Q: What does DFT-r2SCAN give for Te at the Σ9 (221)[1-10] symmetric tilt grain boundary in fcc Cu (one solute atom per 0.77 nm²) (remark: this method missed its lab check)?
A: The segregation energy from a substitutional site in bulk Cu (negative if bound) (most stable site) is -0.57 eV.

Task: estimate the DFT-r2SCAN result for V at the Cu/β-Si3N4 coincidence phase boundary, (111) plane of Cu against (0001) plane of β-Si3N4 (A = 0.50 nm² per solute, coincidence lattice of 9:1 surface meshes, azimuthal rotation 0°, Si3N4 strained by -0.3% and -0.3%) (remark: not checked against measurements; an idealized interface, with no sites tried inside the Si3N4).
Answer: segregation energy from a substitutional site in bulk Cu (negative if bound) (most stable site) -0.75 eV

Task: estimate the DFT-PBEsol result for Ti at the Cu(111)/Ta2N(0001) coincidence interface (trigonal Ta2N, Ta-terminated) (A = 0.72 nm² per solute, coincidence lattice of 13:9 surface meshes, azimuthal rotation 13.9°, Ta2N strained by -1.2% and -1.2%) (remark: not checked against measurements; an idealized interface, with no sites tried inside the Ta2N).
Answer: segregation energy from a substitutional site in bulk Cu (negative if bound) (most stable site) -0.31 eV

Q: What does DFT-r2SCAN give for Ta at the Cu/TiN coincidence phase boundary with (111) planes facing each other and N-terminated TiN (A = 0.66 nm² per solute, coincidence lattice of 4:3 surface meshes, azimuthal rotation 30°, TiN strained by -2.4% and -2.4%) (remark: not checked against measurements; an idealized interface, with no sites tried inside the TiN; the two sides sheared, so it depends on the coverage)?
A: The segregation energy from a substitutional site in bulk Cu (negative if bound) (most stable site) is -2.48 eV.

Task: estimate the DFT-PBEsol result for Al segregated to the coincidence interface between Cu(111) and Ti(0001) (A = 0.66 nm² per solute, coincidence lattice of 4:3 surface meshes, azimuthal rotation 30°, Ti strained by -0.6% and -0.6%) (remark: not checked against measurements; an idealized interface, with no sites tried inside the Ti).
Answer: segregation energy from a substitutional site in bulk Cu (negative if bound) (most stable site) 0.01 eV

Q: What does DFT-r2SCAN give for Ru at the Cu(111)/C-terminated 3C-SiC(-1-1-1) coincidence interface (A = 0.72 nm² per solute, coincidence lattice of 13:9 surface meshes, azimuthal rotation 13.9°, SiC strained by -1.4% and -1.4%) (remark: not checked against measurements; an idealized interface, with no sites tried inside the SiC)?
A: The segregation energy from a substitutional site in bulk Cu (negative if bound) (most stable site) is -0.17 eV.